First-principles data

According to r2SCAN with spin-orbit coupling in second variation, CrWCl6 (P312) has a magnetocrystalline anisotropy constant K (r2SCAN) of 2.57 MJ/m³, a magnetocrystalline anisotropy energy per magnetic atom (r2SCAN) of 1.623 meV and an orbital contribution μ_L to the moment of the most magnetic atom in r²SCAN of -0.018 Bohr magnetons.

According to r2SCAN with spin-orbit coupling in second variation, TaMnNi2 (I4/mmm) has a magnetocrystalline anisotropy constant K (r2SCAN) of -13.99 MJ/m³, a magnetocrystalline anisotropy energy per magnetic atom (r2SCAN) of -4.453 meV and an orbital contribution μ_L to the moment of the most magnetic atom in r²SCAN of -0.007 Bohr magnetons.

At the r2SCAN with spin-orbit coupling in second variation level, monoclinic Fe3KO6 (C2/m) shows a magnetocrystalline anisotropy constant K (r2SCAN) of 0.01 MJ/m³, a magnetocrystalline anisotropy energy per magnetic atom (r2SCAN) of 0.003 meV and an orbital contribution μ_L to the moment of the most magnetic atom in r²SCAN of 0.013 Bohr magnetons.

At the r2SCAN with spin-orbit coupling in second variation level, MnTcI2Cl4 (C2) shows a magnetocrystalline anisotropy constant K (r2SCAN) of 0.11 MJ/m³, a magnetocrystalline anisotropy energy per magnetic atom (r2SCAN) of 0.080 meV and an orbital contribution μ_L to the moment of the most magnetic atom in r²SCAN of 0.006 Bohr magnetons.